When ordered Sc0.25Ga0.75N [Cm] is calculated with HSE06, the computed direct band gap is 3.42 eV.

We ran HSE06 on MgHfO3 [R-3] and found that its computed direct band gap is 6.80 eV, its D_calc is 7.25 g/cm³ and its energy relative to the most stable decomposition products is 55 meV per atom.

We ran HSE06 on monoclinic Ag3VO4 and found that its computed direct band gap is 2.45 eV.

We ran r2SCAN on Ba2CaBi2 [Cmc21] and found that its computed direct band gap is 1.25 eV and its computed band gap in the presence of spin-orbit coupling is 0.87 eV.

When In6MoO12 [R-3] is calculated with HSE06, the computed direct band gap is 3.82 eV and the D_calc is 6.98 g/cm³.

We ran r2SCAN+rVV10 on SmCrS3 [Pnma] (remark: 4f levels left out) and found that its computed direct band gap is 0.63 eV.

When Ho2S3 [Pnma] is calculated with HSE06+D3 (remark: 4f levels left out), the computed direct band gap is 1.17 eV. In the lab, Ho2S3 (monoclinic, P21/m) shows a band gap of 2.58 eV.

We ran HSE06 on Ca5V3O13 [P63/m] and found that its computed direct band gap is 3.45 eV.

When Li2ThCl6 [P-31m] is calculated with HSE06, the computed direct band gap is 6.29 eV.

When CaCoN [P42/mmc] is calculated with HSE06, the computed direct band gap is 0.74 eV.

When SrSn2O3 [P21/c] is calculated with HSE06, the computed direct band gap is 2.71 eV.

When Ag2GaBSe4 [I-4] is calculated with HSE06, the computed direct band gap is 1.99 eV.

We ran r2SCAN+U on CaNiP2O7 [P-1] and found that its computed direct band gap is 4.37 eV.

We ran HSE06 on LiGeTe2 [P-1] and found that its computed direct band gap is 1.25 eV.

When KLaTe2 [R-3m] is calculated with HSE06, the computed direct band gap is 2.81 eV.

When Ag2HgGeTeSe3 [Cm] is calculated with HSE06, the computed direct band gap is 0.39 eV.